F-43m AlAs(110) on P63/mmc MoSe2(0001), fit 2 was studied in r²SCAN+rVV10 with HSE06 band edges, where its valence band lineup (AlAs measured from MoSe$_{2}$) equals -0.404 eV and its conduction band lineup (AlAs measured from MoSe$_{2}$) equals 0.175 eV.

C (100) (Fd$\bar{3}$m) deposited on BaTe (100) (Fm$\bar{3}$m) was studied in r²SCAN+rVV10 with HSE06 band edges, where its valence band lineup (C measured from BaTe) equals -1.04 eV and its conduction band lineup (C measured from BaTe) equals 2.22 eV.

Within r²SCAN+rVV10 with HSE06 band edges, GeSe (100) (Pnma) deposited on RbHoS$_{2}$ (11$\bar{2}$0) (R$\bar{3}$m) (remark: 4f levels left out) is found to have a valence band lineup (GeSe measured from RbHoS$_{2}$) of 1.40 eV and a conduction band lineup (GeSe measured from RbHoS$_{2}$) of -0.425 eV.

I41/a NbO2(101) on I222 Ag2BaSnS4(001) was studied in r²SCAN+rVV10 with HSE06 band edges, where its valence band lineup (NbO$_{2}$ measured from Ag$_{2}$BaSnS$_{4}$) equals -0.831 eV and its conduction band lineup (NbO$_{2}$ measured from Ag$_{2}$BaSnS$_{4}$) equals -0.634 eV.

Within r²SCAN+rVV10 with HSE06 band edges, Rb$_{2}$O (111) (Fm$\bar{3}$m) deposited on MgGeP$_{2}$ (110) (I$\bar{4}$2d) is found to have a valence band lineup (Rb$_{2}$O measured from MgGeP$_{2}$) of 0.790 eV and a conduction band lineup (Rb$_{2}$O measured from MgGeP$_{2}$) of 1.45 eV.

Within r²SCAN+rVV10 with HSE06 band edges, Fm-3m SrTe(100) on Pm-3m SrZrO3(100) is found to have a valence band lineup (SrTe measured from SrZrO$_{3}$) of 2.23 eV and a conduction band lineup (SrTe measured from SrZrO$_{3}$) of -0.423 eV.

Ca$_{4}$P$_{2}$O (001) (I4/mmm) deposited on SrF$_{2}$ (110) (Fm$\bar{3}$m), lattice match 2 was studied in r²SCAN+rVV10 with HSE06 band edges, where its valence band lineup (Ca$_{4}$P$_{2}$O measured from SrF$_{2}$) equals 6.34 eV and its conduction band lineup (Ca$_{4}$P$_{2}$O measured from SrF$_{2}$) equals -0.691 eV.

Within r²SCAN+rVV10 with HSE06 band edges, Fm-3m Rb2O(111) on R-3 MgPSe3(0001) is found to have a valence band lineup (Rb$_{2}$O measured from MgPSe$_{3}$) of 1.06 eV and a conduction band lineup (Rb$_{2}$O measured from MgPSe$_{3}$) of 0.808 eV.

Within r²SCAN+rVV10 with HSE06 band edges, HfO$_{2}$ (100) (P4$_{2}$/nmc) deposited on InGaSb$_{2}$ (112) (P$\bar{4}$m2) [zincblende (110)] is found to have a valence band lineup (HfO$_{2}$ measured from InGaSb$_{2}$) of -3.88 eV and a conduction band lineup (HfO$_{2}$ measured from InGaSb$_{2}$) of 2.31 eV.

Fm-3m MgSe(100) on I4/mmm Ca2ZnN2(001) was studied in r²SCAN+rVV10 with HSE06 band edges, where its valence band lineup (MgSe measured from Ca$_{2}$ZnN$_{2}$) equals -1.63 eV and its conduction band lineup (MgSe measured from Ca$_{2}$ZnN$_{2}$) equals -0.690 eV.

RbLuS$_{2}$ (10$\bar{1}$4) (R$\bar{3}$m) deposited on SnS$_{2}$ (0001) (P$\bar{3}$m1) was studied in r²SCAN+rVV10 with HSE06 band edges, where its valence band lineup (RbLuS$_{2}$ measured from SnS$_{2}$) equals 1.75 eV and its conduction band lineup (RbLuS$_{2}$ measured from SnS$_{2}$) equals 2.70 eV.

Within r²SCAN+rVV10 with HSE06 band edges, P4/nmm SrHCl(001) on Cmce LaOS(201) is found to have a valence band lineup (SrHCl measured from LaOS) of -1.89 eV and a conduction band lineup (SrHCl measured from LaOS) of 0.634 eV.